Simulation summary

DFT (r2SCAN) gives PbTiO3 (space group P21/m) (+3% biaxial strain in the (100) plane, other dimensions held) a mean distance to the nearest neighbour of 1.919 Å, a shortest distance from O to its first shell of neighbours of 1.763 Å and a longest distance from O to its first shell of neighbours of 2.026 Å.
r2SCAN+rVV10 predicts that MoSSe (space group P21/m) (on the lattice of ZrSSe) has a mean distance to the nearest neighbour of 2.479 Å and a mean distance from the Mo site to its 6 nearest neighbours of 2.598 Å.
DFT (r2SCAN) predicts that Y2O2S (space group P-3m1) (on the lattice of Bi2O2S) has a mean distance to the nearest neighbour of 2.435 Å and a mean distance from the Y site to its 4 nearest neighbours of 2.344 Å.
DFT (r2SCAN) predicts that Ni3Pb (space group Pm-3m) (on the lattice of Pt3Pb) has a mean distance to the nearest neighbour of 2.894 Å and a mean distance from the Ni site to its 12 nearest neighbours of 2.894 Å.
r2SCAN+D3(BJ) gives Sn2PtS3Se3 (space group P3m1) (+2.4% uniaxial strain along [0001], other dimensions held) a mean distance to the nearest neighbour of 2.564 Å, a shortest distance from S to its first shell of neighbours of 2.438 Å and a longest distance from S to its first shell of neighbours of 2.587 Å.
DFT (r2SCAN) gives Zr4CN2 (space group I-4m2) (on the lattice of Nb4CN2) a mean distance to the nearest neighbour of 2.156 Å and a mean distance from the Zr site to its first shell of neighbours of 2.193 Å.
DFT (r2SCAN) predicts that MgCd5S6 (space group Cm) (-3.6% biaxial strain in the (010) plane, other dimensions held) has a mean distance to the nearest neighbour of 2.443 Å, a shortest distance from Cd to its first shell of neighbours of 2.479 Å and a longest distance from Cd to its first shell of neighbours of 2.493 Å.
DFT (r2SCAN) predicts that YScAl2N4 (space group P2/m) (+3.6% biaxial strain in the (001) plane, other dimensions held) has a mean distance to the nearest neighbour of 2.196 Å, a shortest distance from N to its first shell of neighbours of 2.134 Å and a longest distance from N to its first shell of neighbours of 2.371 Å.